Calculated properties

clean (111) surface of copper, TiBr4 adsorbed on a full inhibitor layer of butanethiol (bound by BuSH → C4H9S* + ½ H2; 6.1 per nm²), slab cell with a surface area of 1.48 nm² by r²SCAN+rVV10 (remark: not checked against measurements) => molecular E_ads, negative for exothermic adsorption -0.57 eV
a-HfO2 (6.7 OH/nm²), reaction O-H* + Y(MeCp)3 → O-Y(MeCp)2* + MeCpH (Y(MeCp)3 = tris(methylcyclopentadienyl)yttrium) at a full inhibitor layer of (dimethylamino)trimethylsilane (bound by SiMe3(NMe2) + H* → SiC3H9* + C2H7N; 2.5 per nm²), less one molecule per cell,, slab cell with a surface area of 1.19 nm² by r²SCAN+rVV10 (remark: not checked against measurements; one patch of a glass that a learned potential made) => ΔE‡ relative to the separated reactants 0.27 eV, ΔE‡ (from the adsorbed state) 1.37 eV, ΔETS = ETS(with inhibitor) − ETS(without inhibitor), best site on each surface 1.26 eV, reaction energy from the separated reactants to the adsorbed products -0.27 eV, net reaction energy with reactants and products at infinite separation -0.86 eV